Simulation summary

With TASK, we obtain for interstitial H near the interface of Al2O3 on GaN(0001) (3.5 Å into the GaN from interface 2, the N face, (000-1), of GaN against Al2O3, bonded to 1 N at charge +1, bonded to 3 Ga at charge -1) (remark: one site in one model; one charge is only metastable; the H stays a proton, with its electrons on the stack's own atoms; its depth differs with its charge; the same calculation in HSE06 missed its lab check) a thermodynamic charge transition level ε(+1/0) referenced to the GaN valence band maximum of 3.99 eV.
With DFT-HSE06, we obtain for an O vacancy near the interface of SiO2 on GaN(1-100) (2.2 Å into the amorphous SiO2 from interface 2, at a site bonded to 2 Si) (remark: one site in one model; this method missed its lab check) a thermodynamic charge transition level ε(+2/0) referenced to the GaN valence band maximum of 0.94 eV, a thermodynamic transition level (+2/0), energy below the conduction band edge of GaN of 2.27 eV, a +2/0 CTL referenced to the VBM of amorphous SiO2 of 2.15 eV and a depth of the (+2/0) defect level below the conduction band edge of amorphous SiO2 of 5.33 eV.
Calculations on a Ga dangling bond (backed by three N) near the interface of Si3N4 on the polar faces of GaN (0.6 Å into the GaN from interface 1, the Ga face, (0001), of GaN against Si3N4) with DFT-r2SCAN (remark: one site in one model; the same calculation in HSE06 failed its lab check on Si and SiC) yield a thermodynamic charge transition level ε(+1/0) referenced to the GaN valence band maximum of 1.88 eV.